When the (11-20) surface of Ba2Pt6GeAs (space group R-3m) (6.7 Å film) is calculated with r2SCAN meta-GGA, the work function Φ is 4.33 eV.
When a (001) slab of Zr₂MoSi₆ (space group C222, No. 21) (6.7 Å slab) is calculated with r2SCAN meta-GGA, the work function Φ is 3.36 eV.
When a (11-20) slab of SrMgPd₄Sn₂ (space group R-3m, No. 166) (4.5 Å slab) is calculated with HSE12s, the work function Φ is 3.78 eV.
When a (110) slab of CoPt₃Cu₂ (space group Pmm2, No. 25) (8.7 Å slab) is calculated with HSE06 hybrid DFT, the work function Φ is 5.16 eV.